{"compound": "CdHg2SeTe2", "space_group": "#36", "method": "PET-MAD-S 1.6 (machine-learned potential)", "volume [Å³/atom]": 33.3}
{"compound": "Tl5AgO2S", "space_group": "P4/mmm", "method": "MS0", "energy of formation [eV/atom]": -0.20}